Calculated properties

formula  symmetry  theory  lattice constant a [Å]  unit-cell parameter b [Å]  unit-cell edge length c [Å]  density [g/cc]  average nearest-neighbor distance [Å]  ∠(a, c) of the conventional cell [deg]
monoclinic Al2PAs  Pm  DFT-PBE  6.878  3.972  9.730  2.996  2.414  90.01